DFT results

At the PBEsol level, the In-Au-Sn compound In2Au2Sn (space group P-3m1) (remark: without LO-TO splitting) shows a maximum zone-center phonon frequency (no LO-TO splitting) of 134 cm^-1.

At the PBEsol level, ZrSiCSn (space group P3m1) (remark: without LO-TO splitting) shows a maximum zone-center phonon frequency (no LO-TO splitting) of 854 cm^-1.

According to PET-MAD-S 1.6 (machine-learned potential), Cd4ZnSTe4 (space group R3m) (remark: without LO-TO splitting) has a maximum zone-center phonon frequency (no LO-TO splitting) of 268 cm^-1.

According to HSE06, AuMgBi (space group P3m1) (remark: without LO-TO splitting) has a maximum zone-center phonon frequency (no LO-TO splitting) of 210 cm^-1.